DFT results

formula & space group & theory & net magnetic moment [μB/atom] \\
\hline
Sr$_2$ZrTiB$_4$O$_{12}$ & P$\bar{1}$, No. 2 & r2SCAN & 0.00 \\
In$_2$CdGeN$_4$ & Pnma, No. 62 & r2SCAN & 0.00 \\
AlMgF$_5$ & C2/c, No. 15 & r2SCAN & 0.00 \\
Ba3Al6Ge2O16 & C2 & r2SCAN & 0.00 \\
NaB$_{12}$ & Fm$\bar{3}$m, No. 225 & r2SCAN & 0.00 \\
Bi$_2$Rb$_6$O & R$\bar{3}$, No. 148 & r2SCAN & 0.00 \\
SnPtO$_3$ & R$\bar{3}$, No. 148 & r²SCAN+rVV10 & 0.00 \\
CuPt$_2$Ti$_3$O & Fd$\bar{3}$m, No. 227 & r2SCAN & 0.00 \\